Calculated properties

According to DFT (PBEsol), a (100) surface slab of AgIn (thickness t ≈ 13 Å (ordered-cell indices), Al substitution at the outermost In sites) has a mean distance to the nearest neighbour of 2.739 Å, a height between the outermost atoms of 9.945 Å and a distance from a replaced site to the nearest atom of the rest of the film of 2.614 Å.

According to r2SCAN meta-GGA, the neutral point defect Vac_Zr in Sc3Zr in C2/m (cell size N_atoms = 32) has a density of states within about 0.4 eV of the Fermi level of 1.493 states/eV per atom.

At the HSE06 hybrid DFT level, Ga6P2As3Sb in Pm shows a calculated widest gap near the Fermi level of 1.123 eV and a calculated gap between filled and empty levels of 1.123 eV.

According to HSE06+D3(BJ), the neutral point defect Se_W in WSSe in Pnnm (24-atom supercell, referenced to the pure elements) (remark: doubtful: it includes the strain energy of another functional's geometry) has a formation energy of 5.89 eV.